{"compound": "α-cristobalite SiO2(101) with 4.9 single silanols per nm²", "system": "reaction O-Ru(EtCp)* + H2O → O-Ru(OH)* + EtCpH (co-reactant's ligand exchange; following O-H* + Ru(EtCp)(dmpd) → O-Ru(EtCp)* + Hdmpd; the grafted Ru is bonded to one O and one OH of the surface; dmpd = 2,4-dimethylpentadienyl), 1.63 nm² cell", "method": "transition-state theory on ωB97M-V//r²SCAN+rVV10 with a CCSD(T) cluster correction", "remark": "r2SCAN+rVV10 missed its lab check on barriers; a lower path may exist; a spin crossing wasn't calculated; the products lie above the transition state", "log10 of the surface reaction rate constant in s⁻¹, starting from the adsorbed state, at 300 °C": 0.7, "log10 of the surface reaction rate constant in s⁻¹, starting from the adsorbed state, at 400 °C": 2.4}